Calculated properties

We ran r2SCAN+rVV10 on the reaction Ru(tmm)(CO)3 → Ru(tmm)(CO)2* + CO* (Ru(tmm)(CO)3 = tricarbonyl(trimethylenemethane)ruthenium) at a full inhibitor layer of methanethiol (bound by MeSH → CH3S* + ½ H2; 6.2 per nm²) on bare TiN(100) surface (1.78 nm² cell) (remark: not checked against measurements; from a constrained structure, not a true saddle) and found that its ΔE‡ relative to the separated reactants is 1.17 eV, its ΔE‡ (from the adsorbed state) is 1.64 eV and its shift of the transition-state energy by the inhibitor, inhibited less uninhibited surface, each at its best site is 1.94 eV.
We ran HSE06-D3(BJ)//r2SCAN+rVV10 on the reaction O-H* + Hf(OtBu)4 → O-Hf(OtBu)3* + tBuOH (Hf(OtBu)4 = tetrakis(tert-butoxo)hafnium) at a full inhibitor layer of bis(dimethylamino)dimethylsilane (bound by SiMe2(NMe2)2 + H* → SiC4H12N* + C2H7N; 2.1 per nm²), less one molecule per cell, on amorphous SiO2 film surface with an areal OH density of 4.1/nm² (1.45 nm² cell) (remark: not checked against measurements; one patch of a glass that a learned potential made; the reference layer relaxed to a lower form; the slab has a lower form) and found that its ΔE‡ relative to the separated reactants is -0.48 eV, its reaction energy before product desorption, relative to the separated reactants is -0.87 eV and its overall reaction energy, separated reactants to separated products is -0.73 eV.
When the reaction Ru(EtCp)2 → C14H17Ru* + H* (by C-H scission; Ru(EtCp)2 = bis(ethylcyclopentadienyl)ruthenium) at a full inhibitor layer of methoxytrimethylsilane (bound by SiMe3(OMe) → SiC4H11O* + ½ H2; 2.5 per nm²) on clean (0001) facet of Ru (1.57 nm² cell) is calculated with r2SCAN+rVV10 (remark: not checked against measurements; an unconfirmed saddle), the ΔE‡ relative to the separated reactants is 0.69 eV, the ΔE‡ (from the adsorbed state) is 1.39 eV and the shift of the transition-state energy by the inhibitor, inhibited less uninhibited surface, each at its best site is 2.98 eV.
We ran HSE06-D3(BJ)//r2SCAN+rVV10 on the reaction SiH2Cl2 → SiH2Cl* + Cl* on amorphous Al2O3 film surface with an areal OH density of 7.2/nm² (1.11 nm² cell) (remark: r2SCAN+rVV10 missed its lab check on barriers; one patch of a glass that a learned potential made; other bonds change too; the slab has a lower form) and found that its ΔE‡ relative to the separated reactants is -0.70 eV.
When the reaction HfCp(NMe2)3 → C11H22HfN3* + H* (by C-H scission; HfCp(NMe2)3 = (cyclopentadienyl)tris(dimethylamido)hafnium) at a full inhibitor layer of ethanol (bound by EtOH → C2H5O* + ½ H2; 6.7 per nm²), less one molecule per cell, on clean (110) facet of W (1.48 nm² cell) is calculated with r2SCAN+rVV10 (remark: not checked against measurements; the inhibitors move aside, over an unknown barrier; the reference layer relaxed to a lower form), the ΔE‡ relative to the separated reactants is 1.43 eV, the ΔE‡ (from the adsorbed state) is 2.24 eV and the shift of the transition-state energy by the inhibitor, inhibited less uninhibited surface, each at its best site is 4.64 eV.
When the reaction N-H* + Ru(EtCp)2 → N-Ru(EtCp)* + EtCpH (Ru(EtCp)2 = bis(ethylcyclopentadienyl)ruthenium) at a full inhibitor layer of acetylacetone (enol) (bound by Hacac + NH2* → C5H7O2* + NH3; 3.4 per nm²) on NH2/NH-terminated amorphous Si3N4 (4.3 NH2/nm², 4.3 NH/nm²) (1.16 nm² cell) is calculated with rev-vdW-DF2//r2SCAN+rVV10 (remark: not checked against measurements; from a constrained structure, not a true saddle; its edge-sharing tetrahedra may be unusually reactive; one patch of a glass that a learned potential made; the slab has a lower form), the ΔE‡ relative to the separated reactants is 5.78 eV, the ΔE‡ (from the adsorbed state) is 6.45 eV and the shift of the transition-state energy by the inhibitor, inhibited less uninhibited surface, each at its best site is 4.16 eV.
When the reaction [C4H9O3P]H* + Hf(OtBu)4 → [C4H9O3P]Hf(OtBu)3* + tBuOH (Hf(OtBu)4 = tetrakis(tert-butoxo)hafnium) at a full inhibitor layer of butylphosphonic acid (bound by BuPO3H2 → PC4H10O3* + ½ H2; 5.4 per nm²), less one molecule per cell, on clean (111) facet of Cu (1.48 nm² cell) is calculated with r2SCAN+rVV10 (remark: not checked against measurements; a higher saddle may lie on the way; an unconfirmed saddle; the reference layer relaxed to a lower form), the ΔE‡ relative to the separated reactants is 2.18 eV and the ΔE‡ (from the adsorbed state) is 2.96 eV.
When the reaction O-H* + Hf(OtBu)4 → O-Hf(OtBu)3* + tBuOH (Hf(OtBu)4 = tetrakis(tert-butoxo)hafnium) at a full inhibitor layer of butanethiol (bound by BuSH + OH* → C4H9S* + H2O; 3.3 per nm²) on amorphous HfO2 with 6.7 OH per nm² (1.19 nm² cell) is calculated with optB88-vdW//r2SCAN+rVV10 (remark: not checked against measurements; a surface atom is drawn up, over an unknown barrier; an unconfirmed saddle; one patch of a glass that a learned potential made), the ΔE‡ relative to the separated reactants is 0.13 eV and the shift of the transition-state energy by the inhibitor, inhibited less uninhibited surface, each at its best site is 2.18 eV.